hybrid DFT (HSE06) run on Si, Vac_Si–Bi_Si complex, in the lowest-energy configuration along its migration path (remark: the same calculation in r2SCAN missed its lab check) finished: lowest principal value of the elastic dipole (positive if it expands the crystal) (charge -1, Fermi level at the valence band top) = -1.6 eV, middle principal value of the elastic dipole (positive if it expands the crystal) (charge -1, Fermi level at the valence band top) = -1.6 eV, highest principal value of the elastic dipole (positive if it expands the crystal) (charge -1, Fermi level at the valence band top) = -0.4 eV
HSE06 (relaxed in HSE06) run on an O vacancy in amorphous In-Ga-Zn oxide (In:Ga:Zn = 1:2:1), 171-atom sample no. 5 (remark: a learned potential made the glass; not checked against measurements; corrected for the glass's own relaxation) finished: long-range migration barrier from the deepest site (charge +2) = 1.61 eV
DFT (r2SCAN) run on low-density a-InGaZnO4 model with ρ = 5.53 g·cm⁻³, Ga atom (bonded to 4 O; 2.49 Å from the defect) at an O vacancy holding one H (charge +1; as H on metal; the missing O was bonded to 1 In and 2 Ga; nearest metals Ga at 1.7 Å, In at 2.2 Å, Ga at 2.5 Å, Zn at 3.0 Å and Ga at 3.5 Å) (remark: such values missed their lab check; a learned potential made the glass) finished: quadrupole coupling C_Q of ⁷¹Ga = 18.6 MHz, field-gradient asymmetry η = 0.40
r2SCAN+rVV10 run on bare RuAl(110), C atom (in C10H9Co2O4; bonded to O and Co, and to 2 Ru and Al of the surface) of reacted dicobalt hexacarbonyl tert-butylacetylene (split into C10H9Co2O4 (on Al and Ru), 2 × CO (on Ru) and H (on Ru)), coverage 1.00 per nm² (remark: other products may be lower) finished: bond length C-O = 1.23 Å, bond length C-Co = 1.87 Å, shortest bond length C-Ru (to the surface) = 2.06 Å, longest bond length C-Ru (to the surface) = 2.32 Å, bond length C-Al (to the surface) = 2.35 Å, height above the adsorbate-free surface's top heavy atom = 1.6 Å